a calculation of the electrons' pair interaction (RPA screening on LDA's bands, with Morel-Anderson retardation) predicts that cubic Na₃SrNb₄O₁₂ (Im3̄, no. 204) has a Coulomb repulsion μ* for phonons of 25 meV of 0.11.